Relaxed structures from a DFT study of As on C's site next to interstitial C in C (Fd-3m)

They can include metastable forms and reference structures, such as a clean host or a free molecule. Learned potentials proposed many of the starting structures, and made any amorphous part.

A periodic cell (AsC256, net moment 1 μB), relaxed in r2SCAN:
257
Lattice="-7.1201 7.1201 7.1201 7.1201 -7.1201 7.1201 7.1201 7.1201 -7.1201" pbc="T T T"
C 7.091 5.377 -5.343
C 6.227 4.456 -4.454
C 6.216 8.019 -4.447
C 5.337 5.338 -3.562
C 3.561 7.122 -3.555
C 5.33 8.901 -3.555
C 4.45 4.438 -2.682
C 8.007 4.461 -2.679
C 2.677 6.233 -2.667
C 6.225 6.23 -2.673
C 4.447 8.01 -2.664
C 2.671 9.794 -2.666
C 5.345 3.546 -1.796
C 8.902 3.564 -1.791
C 3.563 5.317 -1.796
C 7.119 5.335 -1.788
C 1.788 7.125 -1.767
C 5.334 7.109 -1.781
C 3.558 8.902 -1.77
C 10.639 1.762 -1.744
C 2.665 0.903 -0.901
C 9.759 0.883 -0.865
C 13.335 0.893 -0.893
C 0.893 2.669 -0.886
C 4.452 2.665 -0.901
C 8.015 2.665 -0.899
C 11.566 2.67 -0.888
C 2.67 4.435 -0.898
C 6.235 4.424 -0.91
C 0.896 6.232 -0.883
C 4.451 6.183 -0.917
C 2.687 8.011 -0.871
C 6.221 8 -0.883
C 0.892 9.8 -0.887
C 4.427 9.798 -0.877
C 3.555 0.026 -0.015
C 7.121 0.012 -0.001
C 10.671 -0.009 0.012
C 14.226 0.012 -0.005
C 1.777 1.786 -0.002
C 5.343 1.782 -0.009
C 8.89 1.777 0.009
C 12.451 1.781 -0.001
C 3.56 3.546 -0.007
C 7.129 3.545 -0.011
C 1.776 5.316 -0.003
C 5.354 5.288 -0.028
C 3.57 7.042 -0.028
C 0.012 7.125 0.009
C 7.132 7.096 -0.014
C 1.796 8.927 0.016
C 5.311 8.877 0.032
C 2.588 10 0.809
C 6.236 -0.857 0.883
C 9.786 -0.893 0.898
C 13.33 -0.874 0.892
C 2.656 -0.848 0.877
C 0.878 0.903 0.886
C 4.45 0.903 0.883
C 8.009 0.896 0.895
C 11.561 0.891 0.893
C 2.667 2.665 0.888
C 6.236 2.662 0.885
C 9.794 2.665 0.891
C 0.881 4.435 0.89
C 4.454 4.42 0.882
C 8.032 4.421 0.884
C 6.283 6.125 0.851
C -0.888 6.233 0.898
C 2.663 6.179 0.883
C 4.512 7.788 0.862
C 0.908 8.011 0.908
C -0.887 9.794 0.892
C 0.844 11.633 0.883
C 5.434 6.95 1.711
C 3.516 9.576 1.737
C 10.678 -1.782 1.785
C 3.544 -1.71 1.765
C 7.145 -1.735 1.782
C 1.765 0.026 1.776
C 5.343 0.023 1.778
C 8.907 0.011 1.785
C 12.447 0.008 1.781
C -0.012 1.784 1.78
C 3.558 1.784 1.779
C 7.123 1.78 1.783
C 10.68 1.78 1.782
C 1.772 3.546 1.781
C 5.345 3.541 1.777
C 8.914 3.546 1.778
C -0.017 5.317 1.784
C 3.56 5.294 1.781
C 7.155 5.286 1.768
C 1.751 7.042 1.791
C -1.776 7.122 1.782
C 0.009 8.902 1.779
C -1.78 10.679 1.783
C 1.713 10.787 1.761
C 3.772 8.297 1.993
C 6.361 7.852 2.524
C 0.902 9.798 2.648
C 9.79 -2.668 2.671
C 2.609 -2.556 2.678
C 6.268 -2.585 2.667
C 0.862 -0.852 2.671
C 4.448 -0.851 2.669
C 8.027 -0.865 2.673
C 11.566 -0.889 2.672
C 2.663 0.903 2.671
C 6.235 0.901 2.674
C 9.795 0.894 2.674
C 0.878 2.665 2.673
C 4.451 2.662 2.672
C 8.019 2.664 2.672
C 11.566 2.669 2.672
C -0.903 4.438 2.671
C 2.661 4.42 2.675
C 6.244 4.417 2.669
C 4.467 6.138 2.688
C 0.862 6.183 2.672
C 8.039 6.193 2.662
C 2.642 7.788 2.732
C -0.885 8.01 2.668
As 5.14 8.856 3.361
C 7.152 7.076 3.541
C 1.811 8.877 3.532
C 7.136 -3.525 3.56
C 3.518 -3.365 3.599
C 8.91 -1.766 3.563
C 1.745 -1.719 3.562
C 5.35 -1.726 3.571
C -0.018 0.017 3.561
C 3.557 0.023 3.563
C 7.13 0.017 3.567
C 1.77 1.782 3.564
C 5.344 1.782 3.564
C 8.907 1.782 3.565
C -0.017 3.546 3.566
C 3.556 3.541 3.566
C 7.128 3.547 3.561
C -3.557 3.559 3.561
C -1.783 5.338 3.558
C 1.752 5.288 3.574
C 5.348 5.29 3.569
C -0.001 7.109 3.555
C -1.776 8.901 3.551
C 0.007 10.681 3.552
C 3.491 6.95 3.655
C 8.024 -2.65 4.447
C 8.011 4.448 4.445
C -2.675 4.456 4.448
C -0.893 6.23 4.446
C 6.225 6.209 4.446
C -2.668 8.019 4.436
C 0.897 8 4.442
C -0.884 9.785 4.437
C 2.678 9.801 4.432
C 6.283 -4.37 4.504
C 4.446 -2.585 4.488
C 2.662 -0.857 4.457
C 6.239 -0.861 4.46
C 0.879 0.897 4.455
C 4.453 0.901 4.456
C 8.02 0.898 4.46
C -0.904 2.665 4.457
C 2.664 2.662 4.457
C 6.235 2.666 4.456
C 0.87 4.424 4.456
C 4.448 4.417 4.465
C 2.63 6.125 4.503
C 4.303 7.852 4.582
C 7.121 -5.328 5.342
C 8.9 -3.561 5.334
C 7.123 -1.766 5.344
C 1.778 0.012 5.342
C -0.013 1.777 5.349
C 3.562 1.78 5.344
C 7.127 1.786 5.347
C 1.769 3.545 5.35
C 5.34 3.547 5.349
C -1.789 3.561 5.348
C 8.9 3.574 5.333
C -0.008 5.335 5.34
C 7.117 5.338 5.338
C -3.564 5.377 5.312
C -1.78 7.137 5.323
C -3.561 8.904 5.329
C 0.008 8.897 5.328
C 5.339 -3.525 5.357
C 3.561 -1.735 5.366
C 5.346 0.017 5.351
C 3.547 5.286 5.376
C 1.765 7.096 5.353
C 5.321 7.076 5.373
C 2.676 -2.664 6.227
C 6.226 -2.65 6.245
C 0.897 -0.896 6.219
C 4.452 -0.865 6.248
C 2.675 0.896 6.23
C 6.239 0.898 6.24
C 0.881 2.665 6.236
C 4.451 2.664 6.239
C 6.224 4.448 6.232
C -4.457 4.513 6.185
C -0.899 4.461 6.228
C 0.879 6.224 6.238
C -2.67 6.268 6.203
C -0.886 8.017 6.219
C 2.663 4.421 6.253
C 4.441 6.193 6.26
C 3.56 -3.559 7.119
C 7.114 -3.561 7.121
C 1.787 -1.787 7.116
C 5.342 -1.766 7.13
C 3.565 0.011 7.128
C 1.789 1.777 7.111
C 5.345 1.782 7.127
C 3.557 3.546 7.135
C -0.012 3.564 7.123
C 7.112 3.574 7.121
C -3.58 3.667 7.053
C 1.775 5.333 7.128
C 5.331 5.328 7.136
C -5.356 5.381 7.105
C -1.779 5.401 7.085
C 6.221 -4.45 8.009
C 4.451 -2.668 8.011
C 2.678 -0.893 8.007
C 0.915 0.883 7.98
C 4.453 0.894 8.016
C -0.909 2.681 8.019
C 2.67 2.665 8.015
C 4.448 4.441 8.021
C 0.887 4.456 8.017
C -2.663 4.564 7.95
C 5.332 -3.564 8.901
C 3.564 -1.782 8.898
C 1.791 -0.009 8.892
C 0.035 1.762 8.86
C 3.561 1.78 8.901
C 1.778 3.561 8.901
C -1.742 3.755 8.859
C -2.754 3.17 9.707
C 2.68 -2.679 9.789
C 4.451 -0.889 9.787
C 2.672 0.891 9.782
C 0.891 2.67 9.787
C 4.451 2.669 9.787
C 1.795 -1.792 10.672
C 3.56 0.008 10.668
C 1.779 1.781 10.672
C 3.56 3.556 10.673
C 2.671 -0.874 11.55
C 0.887 0.893 11.556
C 2.669 2.67 11.562
C 1.774 0.012 12.447
C 0.878 -0.87 13.339

A periodic cell (AsC256, charge -1), relaxed in r2SCAN:
257
Lattice="-7.1201 7.1201 7.1201 7.1201 -7.1201 7.1201 7.1201 7.1201 -7.1201" pbc="T T T"
C 7.088 5.381 -5.346
C 6.228 4.457 -4.455
C 6.214 8.019 -4.447
C 5.338 5.337 -3.564
C 3.562 7.123 -3.554
C 5.329 8.901 -3.553
C 4.45 4.436 -2.684
C 8.009 4.459 -2.682
C 2.678 6.233 -2.667
C 6.225 6.23 -2.673
C 4.446 8.009 -2.662
C 2.671 9.795 -2.664
C 5.347 3.544 -1.799
C 8.906 3.561 -1.796
C 3.564 5.315 -1.797
C 7.121 5.333 -1.79
C 1.79 7.126 -1.765
C 5.334 7.108 -1.779
C 3.558 8.902 -1.766
C 10.64 1.761 -1.748
C 2.664 0.904 -0.903
C 9.76 0.882 -0.867
C 13.333 0.894 -0.895
C 0.89 2.669 -0.889
C 4.452 2.664 -0.903
C 8.018 2.664 -0.902
C 11.565 2.67 -0.891
C 2.669 4.434 -0.899
C 6.237 4.421 -0.911
C 0.897 6.231 -0.883
C 4.45 6.18 -0.918
C 2.689 8.012 -0.866
C 6.219 7.998 -0.879
C 0.895 9.803 -0.885
C 4.42 9.797 -0.867
C 3.554 0.027 -0.016
C 7.121 0.012 -0.001
C 10.67 -0.009 0.011
C 1.776 1.787 -0.004
C 5.344 1.781 -0.01
C 8.892 1.776 0.008
C 12.45 1.782 -0.003
C 3.56 3.545 -0.009
C 7.131 3.543 -0.013
C 1.776 5.314 -0.003
C 5.356 5.284 -0.029
C 3.572 7.034 -0.026
C 0.015 7.126 0.01
C 7.132 7.093 -0.014
C 1.8 8.936 0.02
C 5.296 8.876 0.047
C 2.591 10.004 0.812
C 6.236 -0.857 0.883
C 9.786 -0.893 0.899
C 13.327 -0.87 0.892
C 2.655 -0.846 0.876
C 0.876 0.904 0.885
C 4.45 0.903 0.883
C 8.01 0.896 0.895
C 11.56 0.892 0.893
C 2.667 2.664 0.888
C 6.237 2.661 0.884
C 9.795 2.665 0.89
C 0.88 4.434 0.89
C 4.455 4.417 0.881
C 8.034 4.419 0.883
C 6.285 6.12 0.852
C -0.887 6.233 0.898
C 2.662 6.173 0.883
C 4.51 7.769 0.868
C 0.913 8.012 0.909
C -0.885 9.795 0.892
C 0.839 11.642 0.883
C 5.433 6.94 1.71
C 3.514 9.578 1.735
C 1.713 10.785 1.748
C 10.677 -1.782 1.785
C 3.544 -1.707 1.765
C 7.146 -1.731 1.784
C 1.764 0.027 1.775
C 5.343 0.024 1.778
C 8.908 0.012 1.786
C 12.445 0.01 1.78
C -0.014 1.784 1.779
C 3.558 1.783 1.779
C 7.125 1.78 1.782
C 10.68 1.781 1.782
C 1.771 3.545 1.781
C 5.346 3.54 1.776
C 8.915 3.546 1.777
C -0.018 5.315 1.785
C 3.56 5.291 1.781
C 7.157 5.283 1.767
C 1.754 7.034 1.793
C -1.775 7.123 1.782
C 0.013 8.902 1.778
C -1.779 10.679 1.783
C 3.761 8.297 1.982
C 6.357 7.852 2.524
C 0.912 9.797 2.64
C 9.79 -2.668 2.671
C 2.611 -2.556 2.675
C 6.269 -2.579 2.666
C 0.861 -0.85 2.67
C 8.029 -0.862 2.673
C 11.566 -0.888 2.672
C 4.448 -0.849 2.669
C 2.662 0.903 2.671
C 6.236 0.902 2.674
C 9.796 0.895 2.674
C 0.877 2.664 2.673
C 4.451 2.661 2.672
C 8.02 2.664 2.672
C 11.565 2.669 2.673
C -0.905 4.436 2.671
C 2.66 4.417 2.676
C 6.245 4.415 2.669
C 4.467 6.132 2.688
C 0.861 6.18 2.671
C 8.039 6.193 2.661
C 2.647 7.769 2.731
C -0.883 8.009 2.667
As 5.114 8.857 3.334
C 7.149 7.077 3.539
C -1.774 8.901 3.55
C 1.826 8.876 3.517
C 0.012 10.679 3.547
C 7.132 -3.524 3.559
C 3.526 -3.364 3.598
C 8.91 -1.765 3.563
C 1.747 -1.719 3.558
C 5.351 -1.723 3.571
C -0.018 0.017 3.561
C 3.557 0.024 3.564
C 7.132 0.019 3.568
C 1.769 1.781 3.565
C 5.344 1.783 3.565
C 8.908 1.783 3.567
C -0.019 3.544 3.568
C 3.555 3.54 3.567
C 7.128 3.547 3.561
C -3.558 3.559 3.562
C -1.784 5.337 3.559
C 1.75 5.284 3.576
C 5.348 5.288 3.569
C 0 7.108 3.555
C 3.49 6.94 3.654
C 8.023 -2.65 4.446
C 8.011 4.449 4.444
C -2.676 4.457 4.449
C -0.893 6.23 4.446
C 6.224 6.209 4.445
C -2.667 8.019 4.435
C 0.9 7.998 4.439
C -0.88 9.785 4.434
C 2.685 9.802 4.423
C 6.277 -4.371 4.497
C 4.445 -2.579 4.49
C 2.662 -0.857 4.457
C 6.239 -0.86 4.46
C 0.877 0.897 4.457
C 4.453 0.902 4.457
C 8.021 0.899 4.461
C -0.907 2.665 4.461
C 2.663 2.661 4.458
C 6.236 2.666 4.457
C 0.868 4.421 4.458
C 4.448 4.415 4.466
C 2.631 6.12 4.506
C 4.303 7.852 4.578
C 7.116 -5.326 5.337
C 8.9 -3.561 5.333
C 7.123 -1.766 5.344
C 1.778 0.012 5.342
C 3.562 1.78 5.345
C 7.129 1.789 5.349
C 5.34 3.547 5.349
C 8.9 3.579 5.333
C -0.01 5.333 5.342
C 7.116 5.34 5.337
C -3.567 5.381 5.309
C -1.78 7.137 5.323
C -3.561 8.904 5.327
C 0.011 8.895 5.325
C 5.339 -3.524 5.353
C 3.564 -1.731 5.367
C 5.348 0.019 5.353
C -0.016 1.775 5.352
C 1.766 3.543 5.352
C -1.794 3.559 5.353
C 3.546 5.283 5.378
C 1.766 7.093 5.353
C 5.319 7.077 5.37
C 2.677 -2.664 6.226
C 6.225 -2.65 6.243
C 0.897 -0.897 6.219
C 4.452 -0.862 6.249
C 2.674 0.896 6.231
C 6.241 0.899 6.242
C 0.877 2.664 6.238
C 4.452 2.664 6.24
C 6.223 4.449 6.232
C -4.458 4.522 6.18
C -0.903 4.459 6.23
C 0.879 6.223 6.238
C -2.671 6.27 6.202
C -0.884 8.017 6.218
C 2.663 4.419 6.255
C 4.44 6.193 6.259
C 7.104 -7.105 7.113
C 3.561 -3.559 7.117
C 7.112 -3.561 7.12
C 1.788 -1.788 7.115
C 5.342 -1.765 7.13
C 3.565 0.012 7.129
C 1.787 1.776 7.112
C 5.346 1.783 7.128
C 3.556 3.546 7.136
C -0.017 3.561 7.127
C 7.112 3.579 7.121
C -3.593 3.665 7.054
C 1.774 5.332 7.129
C 5.33 5.33 7.135
C -5.358 5.385 7.103
C -1.783 5.401 7.088
C 6.22 -4.45 8.009
C 4.451 -2.668 8.01
C 2.678 -0.893 8.007
C 0.913 0.882 7.981
C 4.454 0.895 8.017
C -0.917 2.682 8.026
C 2.669 2.665 8.016
C 4.448 4.442 8.021
C 0.885 4.456 8.018
C -2.666 4.564 7.952
C 5.331 -3.565 8.901
C 3.564 -1.782 8.898
C 1.79 -0.009 8.891
C 0.031 1.761 8.861
C 3.561 1.781 8.901
C 1.776 3.561 8.902
C -1.743 3.757 8.866
C -2.769 3.169 9.692
C 2.68 -2.678 9.789
C 4.451 -0.888 9.787
C 2.672 0.892 9.781
C 0.888 2.67 9.786
C 4.452 2.669 9.786
C 1.794 -1.79 10.671
C 3.56 0.01 10.666
C 1.777 1.782 10.671
C 3.56 3.555 10.672
C 2.671 -0.87 11.547
C 0.884 0.894 11.554
C 2.668 2.67 11.561
C 1.772 0.015 12.445
C 0.877 -0.867 13.338
